First-principles data

One He atom in Nb₂O₅ in the amorphous state (most stable site in a single supercell, center 3.05 Å from the nearest unperturbed host atom, shortest guest–host distance d(He–O) = 3.06 Å) was studied in rev-vdW-DF2 on r2SCAN+rVV10 geometries (remark: not checked against measurements; a learned potential made the glass), where its energy of solution from the gas phase (negative if energetically favourable) equals -0.06 eV.
The etch step (*O)3Si(CH3) + HCl(g) → (*O)3SiCl + CH4(g) (HCl replacing CH3) on α-cristobalite SiO2(101) with 4.9 single silanols per nm² (1.63 nm² cell) was studied in r2SCAN+rVV10, where its bond length d_Si–Cl in the product for the bond formed in the reaction equals 2.02 Å.
Within rev-vdW-DF2, Hf(NH₃)F₄/HfN(100) with mixed Hf/N termination (remark: the program warned about an electronic state) is found to have a q_ads (Bader) of -0.67 e, a work function shift on adsorption at 1 adsorbate per 1.03 nm² of -1.02 eV and a highest unscaled harmonic adsorbate frequency ω_max of 3444 cm⁻¹.
the gas-phase dissociation Al(OMe)2 → Al(OMe) + OCH3 was studied in B2GP-PLYP-D3(BJ)//ωB97X-D3(BJ) (remark: not checked against measurements), where its dissociation energy at 0 K equals 2.77 eV.
Within r2SCAN ΔSCF, an O atom (neighbours Zn at 2.01 Å (which has 4 O), In at 2.13 Å (5 O), In at 2.15 Å (5 O), Zn at 2.16 Å (4 O); 2.31 Å from the defect) at an O vacancy (charge +2; the missing O was bonded to 2 In, 1 Ga and 1 Zn; nearest metals In at 2.3 Å, In at 2.3 Å, Zn at 2.5 Å, Ga at 2.9 Å and In at 3.3 Å) in amorphous mixed oxide of indium, gallium and zinc in the atomic proportions 5:1:3 (remark: not checked against measurements; a learned potential made the glass; the structure isn't a minimum in HSE06; includes a lasting rearrangement of the glass; without the cell's charged background, about 0.2 eV higher per unit of positive charge) is found to have an O 1s core-level shift (CLS) from the mean O binding energy in the pristine film of 0.10 eV.
An In atom (bonded to 6 O at 2.06 to 2.44 Å) in amorphous In-Ga-Zn oxide (In:Ga:Zn = 1:1:2) (defect-free, quenched sample 4) was studied in LAK on r2SCAN geometries (remark: such values missed their lab check, which had only other elements; a learned potential made the glass), where its indium-115 quadrupolar coupling C_Q equals 209 MHz.
Within r²SCAN, a Ga atom (bonded to 4 O at 1.80 to 1.95 Å) in amorphous In-Ga-Zn oxide (In:Ga:Zn = 2:1:1) (defect-free, quenched sample 7) (remark: such values missed their lab check; a learned potential made the glass) is found to have a ⁷¹Ga NMR quadrupolar coupling parameter C_Q of -24.0 MHz and an electric field gradient asymmetry parameter of 0.84.
An inhibitor layer of iodoethane (bound by EtI → C2H4* + I* + ½ H2) on clean (0001) facet of Ru (1.57 nm² periodic slab, molecular surface concentration 0.6 nm⁻²) was studied in r2SCAN+rVV10 (remark: the first product reacted further), where its van der Waals footprint of the molecules as a fraction of the surface area equals 0.20, its largest opening diameter equals 9.2 Å and its mean h_top of the molecules, measured from the surface equals 2.6 Å.